Simulation summary

According to ωB97M-V with measured sublimation enthalpies, the reaction Ru(CH2CHCHCH2)(CO)3(g) + 3 CH3OH(g) → Ru(s) + CH2CHCHCH2(g) + 6 HCHO(g) (remark: this method missed its lab check) has a reaction enthalpy at 298 K of 4.25 eV.
According to LAK, Pt2NiGe (Fmmm) (r2SCAN structure, axes a < b < c) has a ballistic conductance per area (across the (111) plane) of 0.177 ×10¹⁵ S/m².
At the harmonic transition-state theory on RPBE//rev-vdW-DF2 level, OOH(ads) → OH(ads) + O(ads) on the Cu(111) surface shows a log10 of the forward rate constant in s⁻¹ (200 °C) of 12.8, a log10 of the forward rate constant in s⁻¹ (300 °C) of 12.8, a log10 of the forward rate constant in s⁻¹ (400 °C) of 12.8 and a log10 of the backward rate constant in s⁻¹ (300 °C, per site at unit coverages) of -7.4.
According to r2SCAN molecular dynamics, one impact of a neutral 15 eV Ar atom on NH₂/NH-terminated amorphous Si₃N₄ after structural rearrangement (incident along the normal, aimed at a point 0.1 Å from the middle of the widest gap between the top atoms, on a line that passes 1.87 Å from H 2.1 Å below the top and 0.54 Å from N 3.1 Å below the top, slab at 0 K, depths below the host's highest atom, negative above it) (remark: the total energy wasn't well conserved; one trajectory, not a mean; a learned potential made the glass) has a kinetic energy of the slab (at 378.2 fs) of 2.38 eV.
At the transition-state theory on optB88-vdW//r2SCAN+rVV10 level, tetrakis(dimethylamido)hafnium adsorbed on a full inhibitor layer of acetylacetone (enol) (bound by Hacac + OH* → C5H7O2* + H2O; 3.3 per nm²), less one molecule per cell, on amorphous HfO₂ surface bearing 6.7 OH groups per nm² (1.19 nm² cell, gas at 10 Pa) (remark: not checked against measurements; one patch of a glass that a learned potential made; with estimated vibrations) shows a log10 of the equilibrium fractional coverage by the intact molecule, ignoring reactions (250 °C) of -6.5.
At the PBE0-D3(BJ)//ωB97X-D3(BJ) level, the gas-phase ligand exchange ZnCl2 + AlI3 → ZnClI + AlClI2 (remark: not checked against measurements) shows a reaction enthalpy at 298 K of -31.8 kJ/mol.
At the ωB97M-V//ωB97X-D3(BJ) level, gaseous InMe2(NSi2H6) (name: (disilylamido)dimethylindium) shows a change in the cation's energy on relaxing from the neutral's geometry of -0.73 eV.
At the hybrid DFT (HSE06) level, Fe on Ga's site in beta-Ga2O3 (C2/m) (charge 0, spin 5/2, on the Ga site with 6 O at a mean 2.00 Å, about Cs symmetry, nucleus: Ga with 4 O at 1.83 to 1.86 Å, 3.3 Å from the atom with the most spin, mean of 2 alike) shows a quadrupole coupling eQVzz/h of ⁶⁹Ga of 14.3 MHz, a field-gradient asymmetry η of 0.61, a net spin on the atom (in its Voronoi cell) of 0.005 electrons, a net s spin on the atom (in its PAW sphere) of 0.001 electrons, a net p spin on the atom (in its PAW sphere) of 0.003 electrons and a net d spin on the atom (in its PAW sphere) of 0.002 electrons.
At the DFT (r2SCAN) level, a Ga atom (bonded to 5 O; 2.52 Å from the defect) at interstitial H (charge +1; as a hydroxyl; nearest metals Ga at 2.5 Å, Zn at 2.7 Å, Zn at 2.7 Å, In at 2.8 Å and Zn at 2.8 Å) in amorphous InGaZnO4 (cooled at 3 K/ps) (remark: not checked against measurements; a learned potential made the glass; without the cell's charged background, about 0.2 eV higher per unit of positive charge; with the core hole its sign may differ) shows an initial-state Ga 1s binding-energy shift (relative to its element's mean in the defect-free film) of 0.10 eV and an initial-state Ga 1s binding-energy shift (relative to the same atom without the defect) of 0.23 eV.
At the LAK on r2SCAN geometries level, a Zn atom (bonded to 5 O; 3.23 Å from the defect) at interstitial H (charge -1; as H on metal; nearest metals Zn at 1.7 Å, In at 1.8 Å, Ga at 2.8 Å, In at 3.2 Å and Zn at 3.2 Å) in amorphous 1:3:2 indium-gallium-zinc oxide (remark: such values missed their lab check; a learned potential made the glass; the structure isn't a minimum in HSE06; usually not the lowest form at this charge) shows a quadrupole coupling C_Q of ⁶⁷Zn of -16.4 MHz.
At the r2SCAN on HSE06 geometries level, a N dopant on an O site next to a N dopant on an O site (N_{O}–N_{O}) in c-diindium trioxide (charge +1, spin 1/2, about C2 symmetry, nucleus: In with 5 O at 2.11 to 2.24 Å and 1 N at 2.30 Å, 2.3 Å from the atom with the most spin, mean of 2 alike) shows a quadrupole coupling eQVzz/h of ¹¹⁵In of -108 MHz and a net spin on the atom (in its Voronoi cell) of 0.001 electrons.
At the ωB97M-V/SMD//B3LYP-D4 level, INT2 for In–O cleavage by H₃PO₄ in the In₂O₃ cluster model In(OH)₂(H₂O)-OIn(OH)₂(H₂O) in aqueous solution (3 further explicit waters, etchant at 1 mol/L, a path on which the metal first binds the new group; at this point: with the bond whole and a new group other than water on the metal) shows a In-O Wiberg bond order (bond to the leaving group) of 0.35, an intrinsic atomic orbital charge on the central In of 1.59 e and an intrinsic atomic orbital charge on the leaving O of -0.89 e.
According to scalar-relativistic LDA, an isolated Mg⁰–Sc⁰ atom pair (lowest electronic state found, spin-unrestricted) (remark: unlike r2SCAN's) has a net number of unpaired spins (0.9 Å apart) of 1, a net number of unpaired spins (1.5 Å apart) of 1, a net number of unpaired spins (1.6 Å apart) of 1, a net number of unpaired spins (1.8 Å apart) of 3 and a net number of unpaired spins (2 Å apart) of 3.
At the hybrid DFT (HSE06) level, Ti-doped polar orthorhombic ZrO₂ (Pca2₁) with Ti on 9.38% of cation sites (stress-free, one quasi-random Zr29Ti3O64 cell, single domain, axis 1 the long one and 3 along the polarization as counted from fluorite) (remark: not checked against measurements) shows a piezoelectric constant d33 of -1.9 pm/V, a piezoelectric constant d31 of -10.3 pm/V, a piezoelectric constant d32 of -2.2 pm/V, a piezoelectric constant d15 of -9.9 pm/V, a piezoelectric constant d24 of 8.6 pm/V and a piezoelectric constant d33,f of a clamped film (along c) of -4.51 pm/V.
At the ωB97M-V//PBE0-D3(BJ) level, the gas-phase reaction Hf(CH3)2Cp2 → Hf(CH2)Cp2 + CH4 (remark: not checked against measurements) shows a reaction enthalpy at 298 K of 179.8 kJ/mol.
According to a collision-limit estimate on ωB97M-V//PBE0-D3(BJ), the gas-phase reaction MoCl5(NiPr2) → MoCl5 + NiPr2 (remark: not checked against measurements; unsure, as CCSD(T) disagrees; spin-contaminated; at the collision or kT/h limit) has a log10 of an upper bound on the high-pressure rate constant in s⁻¹ (400 °C) of 13.1.